Calculated properties

| Formula | System | Method | Remark | Result |
|---|---|---|---|---|
| N_O in low-density a-InGaZnO4 (5.24 g/cm³) | O position with an original first shell of Ga at 1.82 Å, Zn at 1.90 Å and In at 2.11 Å, E_C − E_F = 0, w.r.t. ½N2 and ½O2 | DD-PBE0 | a learned potential made the glass; not checked against measurements, and a related check on crystals missed; one site in one model; includes a lasting rearrangement of the glass | formation energy in charge state -1 3.31 eV |
| IrCl(CO) on the mixed aluminum/iridium-terminated IrAl (110) surface | - | RPBE//rev-vdW-DF2 | the same calculation in rev-vdW-DF2 missed its lab check | formation energy (reference states: Ir(s), CH4(g), H2O(g), HCl(g), H2(g)) 1.27 eV |
| cyclo[C(CH2CH3)(SiH)CHCHCHCH] adsorbed on Ni-terminated δ-Ni2Si(100) (axes b < a < c) | - | RPBE//rev-vdW-DF2 | the same calculation in rev-vdW-DF2 missed its lab check | energy of formation from CH4(g), SiH4(g) and H2(g) 7.13 eV |
| amorphous indium zinc oxide (In:Zn = 1:2 in atomic ratio) with interstitial fluorine | site where it relaxes to a fluoride ion in the -1 charge state, d(F–Zn) = 1.98, 2.10, 2.24 Å, E_F = E_C, μ_F = ½E(F2) | r2SCAN meta-GGA | a learned potential made the glass; not checked against measurements; one site in one model; includes a lasting rearrangement of the glass | formation energy in charge state -1 -2.54 eV |
| an interstitial N2 molecule in amorphous Ga-Zn oxide (Ga:Zn = 5:1) | at a site beside a void where it rests at charge 0 as an N2 molecule, with N bonded to no metal, and N bonded to no metal, Fermi level at the conduction band minimum, against N2 gas | HISS | a learned potential made the glass; not checked against measurements; without dispersion; one site in one model | formation energy in charge state 0 0.76 eV |
| NH2NH on Ru(0001) in the presence of preadsorbed Cp (1.9 × 10¹⁴ cm⁻²) | 1.59 nm² of surface per periodic cell | r2SCAN+rVV10//rev-vdW-DF2 | the same calculation in rev-vdW-DF2 missed its lab check on clean surfaces | E_f (vs. NH3(g), H2(g)) 0.38 eV |
| oxygen vacancy near the a-ZrO2/a-Al2O3 interface | 4.1 Å into the a-ZrO2 layer from interface 2, bonded to 3 Zr, E_F at E_V(a-ZrO2), reference: O2 molecules | HSE06 hybrid DFT | one site in one model; not converged with the cell's size; a lower structure may be missing; not checked against measurements | defect formation energy in charge state +2 -2.94 eV |
| c-C(CH2CH3)(O)CHCHCHCHCH/Mo(110) | - | RPBE//rev-vdW-DF2 | the same calculation in rev-vdW-DF2 missed its lab check | energy of formation from CH4(g), H2O(g) and H2(g) 8.12 eV |
| CCHCHC(C)CHC on the (111) surface of rhodium | - | RPBE//rev-vdW-DF2 | the same calculation in rev-vdW-DF2 missed its lab check | E_f (vs. CH4(g), H2(g)) 9.73 eV |
| Pt(CH2)(CH3)(cod) adsorbed on Si-terminated PtSi(011) (axes b < a < c) | cod: 1,5-cyclooctadiene | r2SCAN+rVV10//rev-vdW-DF2 | the same calculation in rev-vdW-DF2 missed its lab check | formation energy E_f with respect to solid platinum and gaseous CH4 and H2 8.25 eV |
| V_O near the m-HfO2(001)/a-SiO2 interface | 4.6 Å into the amorphous SiO2 from interface 2, at a site bonded to 2 Si, Fermi level at the VBM of monoclinic HfO2, against O2 molecules | HSE06 hybrid DFT | one site in one model; not converged with the cell's size; not checked against measurements | defect formation energy in charge state +2 1.89 eV |
| interstitial H near the interface of HfO2 on In-terminated InP(001) | 0.1 Å into the amorphous HfO2 from interface 2, the lower cation-terminated (001) face of InP against HfO2, bonded to 1 O at charge +1, bonded to 1 O at charge -1, Fermi level at the VBM of InP, against H2 molecules | HISS | one site in one model; includes a wider rearrangement of the stack; the H stays a proton, with its electrons on the stack's own atoms; not checked against measurements | defect formation energy in charge state -1 1.65 eV |
| COH adsorbed on Si-terminated t-MoSi2(112) | - | rev-vdW-DF2 | this method missed its lab check | energy of formation from CH4(g), H2O(g) and H2(g) 1.87 eV |
| CH3C(CH)OH on Al-terminated RuAl(100) | - | rev-vdW-DF2 | this method missed its lab check; some starts fell apart, so it may be short-lived | energy of formation from CH4(g), H2O(g) and H2(g) 2.56 eV |
| Me-amd adsorbed on Al/Ni-terminated NiAl(110) precovered with 5.3 Al(CH3) per nm² | 0.94 nm² cell, Me-amd: N,N'-dimethylacetamidinate | optB88-vdW//rev-vdW-DF2 | the same calculation in rev-vdW-DF2 missed its lab check on clean surfaces; an adsorbed state may be short-lived | energy of formation from CH4(g), NH3(g) and H2(g) 3.98 eV; change in adsorption energy relative to the clean surface (positive = weaker binding) 1.00 eV |
| oxygen vacancy near the a-HfO2/a-InGa3Zn2O8 interface | mixed Ga/Hf/Zn coordination (1/1/1), 0.7 Å inside a-InGa3Zn2O8 from interface 2, E_F at the top of the a-InGa3Zn2O8 valence band, μ set by molecular O2 | HSE06 hybrid DFT | one site in one model; not checked against measurements | defect formation energy in charge state +1 1.99 eV; defect formation energy in charge state 0 4.59 eV |
| Ir(CH3COCHCOCH3)2 adsorbed on the (111) face of iridium | acac: acetylacetonate | optB88-vdW//rev-vdW-DF2 | the same calculation in rev-vdW-DF2 missed its lab check | formation energy referenced to solid Ir and gas-phase CH4, H2O and H2 9.37 eV |
| fluorine incorporated in place of oxygen in an amorphous oxide of In, Ga and Zn in the atomic ratio 3:1:1 | O site, pre-defect bonds to In of 2.09/2.12/2.15 Å, E_F = E_C, vs. ½F2 and ½O2 | DD-PBE0 | a learned potential made the glass; not checked against measurements; one site in one model | formation energy in charge state +1 -1.37 eV |
| F interstitial in amorphous In-Ga-Zn-O (In:Ga:Zn = 2:1:1) | at a site where it rests at charge -1 as a fluoride ion, with F bonded to In at 2.15 Å, Zn at 2.19 Å, Ga at 2.28 Å, In at 2.61 Å, Fermi level at the conduction band minimum, against ½F2 | HSE06 hybrid DFT | a learned potential made the glass; not checked against measurements; one site in one model | formation energy in charge state -1 -3.07 eV |
| molecular O2 trapped interstitially in an amorphous In/Ga/Zn oxide, In:Ga:Zn = 1:3:2 | next to a void, where at charge 0 it settles as triplet-state O2, both O atoms lacking metal bonds, Fermi level at the bottom of the conduction band, O2 gas as the reference state | HISS | a learned potential made the glass; not checked against measurements, and a related check on crystals missed; without dispersion; one site in one model | formation energy in charge state 0 0.92 eV; formation energy in charge state -1 -0.07 eV; formation energy in charge state -2 -1.75 eV |
| Ti(CH3CH(CH3)O)3 adsorbed on N/Ti-terminated TiN(100) | - | rev-vdW-DF2 | this method missed its lab check | formation energy referenced to solid Ti and gas-phase CH4, H2O and H2 0.75 eV |
| interstitial H near the interface of nitrided SiO2 on 4H-SiC(11-20) | 3.8 Å into the 4H-SiC from interface 2, bonded to 1 C + 1 Si at charge +1, bonded to 3 Si at charge -1, Fermi level at the VBM of 4H-SiC, against H2 molecules | HISS | one site in one model; not checked against measurements | defect formation energy in charge state +1 0.31 eV; defect formation energy in charge state 0 3.17 eV; defect formation energy in charge state -1 4.63 eV |
| PF2 adsorbed on Si-terminated NiSi2(111) | - | r2SCAN+rVV10//rev-vdW-DF2 | the same calculation in rev-vdW-DF2 missed its lab check | energy of formation from HF(g), PH3(g) and H2(g) -1.14 eV |
| CCCHCHCHO adsorbed on Cu(111) | - | r2SCAN+rVV10//rev-vdW-DF2 | the same calculation in rev-vdW-DF2 missed its lab check | energy of formation from CH4(g), H2O(g) and H2(g) 8.57 eV |
| F on O's site in amorphous In-Ga-Zn oxide (In:Ga:Zn = 10:1:1) | mean over sites, Fermi level at the conduction band minimum, against ½F2 and ½O2 | DD-PBE0 | a learned potential made the glass; not checked against measurements; the sites that gave a value needn't be typical; some sites trap no further electrons; some of its traps are shallow in r2SCAN, and may ionise in a larger cell | formation energy in charge state -1 0.60 eV |
| amorphous indium gallium oxide (In:Ga = 3:1 in atomic ratio) with interstitial chlorine | site-averaged, E_F at the CBM, relative to ½Cl2 | DD-PBE0 | a learned potential made the glass; not checked against measurements | formation energy in charge state -1 -0.25 eV |
| oxygen interstitial near the heterointerface of an amorphous HfO2 film on amorphous InGaZnO4 | 0.5 Å into the amorphous HfO2 from interface 1, bonded to 1 O + 1 Zn at charge +2, bonded to 1 Hf + 1 In + 1 Zn at charge -2, Fermi level at the VBM of amorphous InGaZnO4, against O2 molecules | HSE06 hybrid DFT | one site in one model; a broken-symmetry spin state; its depth differs with its charge; not checked against measurements | defect formation energy in charge state +2 -0.95 eV |
| hydrogen interstitial near the heterointerface of an amorphous HfO2 film on amorphous InGaZn4O7 | 3.4 Å from interface 1 in a-InGaZn4O7, bonded to 1 O for q = +1 and to 2 Zn for q = -1, E_F at the VBM of a-InGaZn4O7, relative to H2 molecules | HISS | one site in one model; not checked against measurements | defect formation energy in charge state +1 -3.58 eV; defect formation energy in charge state -1 4.46 eV |
| C2 adsorbed on Si-terminated C49-TiSi2(021) (axes a < c < b) | - | optB88-vdW//rev-vdW-DF2 | the same calculation in rev-vdW-DF2 missed its lab check | E_f (vs. CH4(g), H2(g)) 3.39 eV |
| Ta((CH3)3CN) adsorbate on Al3Ta(110) with Al termination | - | r2SCAN+rVV10//rev-vdW-DF2 | the same calculation in rev-vdW-DF2 missed its lab check | formation energy referenced to solid Ta and gas-phase CH4, NH3 and H2 3.49 eV |
| F on O's site in amorphous In-Ga-Zn oxide (In:Ga:Zn = 1:3:6) | at an O site originally bonded to Ga at 1.82 Å, Ga at 1.83 Å, Zn at 1.98 Å, Fermi level at the conduction band minimum, against ½F2 and ½O2 | DD-PBE0 | a learned potential made the glass; not checked against measurements; one site in one model; the ion has left its site, so it's more like an interstitial near a neutral vacancy | formation energy in charge state -1 -0.02 eV |
| Cl interstitial in amorphous In-Ga-Zn-O (In:Ga:Zn = 4:1:1) | at a site where it rests at charge -1 as a chloride ion, with Cl bonded to Zn at 2.47 Å, In at 2.49 Å, In at 2.75 Å, In at 2.96 Å, Fermi level at the conduction band minimum, against ½Cl2 | r2SCAN meta-GGA | a learned potential made the glass; not checked against measurements; one site in one model | formation energy in charge state -1 -0.01 eV |